Within HSE06 hybrid DFT, rhombohedral Tl₃Tm₃US₈ (R3̄m) (remark: 4f levels left out) is found to have a calculated smallest valence-to-conduction band separation at the same k-point of 2.08 eV.
Within r2SCAN+rVV10, monoclinic Ag₂SnTe₂ (Pm) is found to have a stiffness matrix element C11 of 39.3 GPa, a stiffness matrix element C12 of 18.2 GPa, a stiffness matrix element C13 of 17.9 GPa, a stiffness matrix element C22 of 56.5 GPa, a stiffness matrix element C23 of 39.4 GPa and a stiffness matrix element C33 of 52.3 GPa.